Computed values

With r2SCAN meta-GGA, we obtain for TaMn3 (space group P3m1) a volume of 14.0 Å³ per atom. With r2SCAN+rVV10, we obtain for GaHf2Te4 (space group C2/m) a volume of 30.4 Å³ per atom.